wurtzite Al₀.₇₅Sc₀.₂₅N doped with Zn on 12.5% of cation sites and charge-compensated by vacancies on 4.17% of the N sites, cell and ions relaxed to zero stress, single Al₃₀Sc₁₂Zn₆N₄₆ SQS cell by HSE06 hybrid DFT (remark: this method missed its lab check) => calculated band gap (counting any defect levels) 2.37 eV
Zr + Sn system (two neutral atoms in free space), lowest state found, E(AB) − E(A) − E(B) by scalar-relativistic Hartree-Fock (remark: not checked against measurements) => interaction energy (0.7 Å apart) 1000.8 eV, interaction energy (0.8 Å apart) 596.7 eV, interaction energy (0.9 Å apart) 369.3 eV, interaction energy (1 Å apart) 239.0 eV, interaction energy (1.1 Å apart) 160.0 eV, interaction energy (1.2 Å apart) 109.3 eV
titanium monoaluminide [No. 123], migration of a lattice Ti atom into a neighboring V_Ti site, jump vector (1, 0, 0) in fractional coordinates, jump length 2.81 Å by RPBE + a wind-force scattering model (remark: the same calculation in r2SCAN missed its lab check; the scattering model may not suit this case; not relaxed in its magnetic state; its sign is often wrong in transition metals) => electron-wind coefficient K, the wind's effective charge times the resistivity (negative if pushed along the electron flow) (current along the jump) -72 μΩ cm
a-InGaZnO (In:Ga:Zn = 2:1:1), 12 O atoms (those within 4 Å of the defect) at an O vacancy (charge +2; the missing O was bonded to 1 In and 2 Ga; nearest metals In at 2.0 Å, Ga at 2.6 Å, Ga at 2.7 Å, Zn at 3.1 Å and Zn at 3.3 Å) by r2SCAN meta-GGA (remark: not checked against measurements; a learned potential made the glass; without the cell's charged background, about 0.2 eV higher per unit of positive charge) => mean initial-state O 1s binding-energy shift (relative to the same atoms without the defect) 0.23 eV